Simulation summary

MgCuAs (magnesium copper arsenide) (P4/nmm, tetragonal) by DFT (r2SCAN) => vibrational Helmholtz free energy at 50 K 28 meV atom⁻¹, vibrational Helmholtz free energy at 100 K 24 meV atom⁻¹, vibrational Helmholtz free energy at 200 K 4 meV atom⁻¹, vibrational Helmholtz free energy at 298 K -28 meV atom⁻¹, vibrational Helmholtz free energy at 600 K -168 meV atom⁻¹, vibrational Helmholtz free energy at 1000 K -413 meV atom⁻¹